First-principles data

Compound & Space group & System & Functional & Remark & Result \\
\hline
orthorhombic ordered Hf0.5Ti0.5WO4 & Cmm2 & (001) plane strained biaxially by +0.75% & PET-OMAD-S (machine-learned potential) & - & energy difference ΔE with respect to the unstrained lattice 1.390 meV/atom; average in-plane normal stress (+ tensile, − compressive) 2.549 GPa \\
tetragonal Ba2MnFeO6 & P4/mmm & - & DFT-r2SCAN & doubtful: it includes the strain energy of another functional's geometry & ΔH_f -2.3 eV/atom \\
monoclinic Tl2Y2S3O & Pm & (001) plane strained biaxially by +1% & PET-MAD-S 1.6 (machine-learned potential) & - & mean atomic volume 25 Å3/atom \\
TiSnF8 & - & sheet, +1% biaxial strain in its plane & optB86b-vdW & - & IP 10.8 eV \\
orthorhombic TaMnB4 & Pmmm & - & PET-OMat-S (machine-learned potential) & - & ΔH_f -0.4 eV/atom \\
trigonal ordered In0.25Ga0.75Te0.5Se0.5 & P3m1 & - & DFT (LDA) & doubtful: so small a gap may close between the k-points & calculated band gap 0.1 eV \\
monoclinic ordered AlP0.75As0.25 & Cm & - & SCAN & doubtful & conduction-band effective mass 0.32 m_0 \\
orthorhombic IrRh & Pmmm & -1.5% strain along the [001] axis, no transverse cell relaxation & DFT-PBE & - & density of electronic states g(E) within roughly 0.2 eV on either side of the Fermi level 1.140 states/eV per atom; energy difference ΔE with respect to the unstrained lattice 6.022 meV/atom; applied uniaxial stress (σ > 0 for tension) -9.252 GPa \\
trigonal ordered In0.5Ga0.5S0.25Se0.75 & P3m1 & - & PBE+D3(BJ) & - & mean atomic volume 26 Å3/atom \\
RbAu5 & P6/mmm & - & DFT-PBE & - & ΔH_f -0.2 eV/atom \\
trigonal BaBeTe2 & P3m1 & - & PET-OMat-S+D3(BJ) (machine-learned potential) & - & mean atomic volume 35 Å3/atom \\
orthorhombic ordered Hf0.5Zr0.5VSi2 & Pmm2 & - & DFT-PBEsol & - & density of electronic states g(E) within roughly 0.2 eV on either side of the Fermi level 0.500 states/eV per atom \\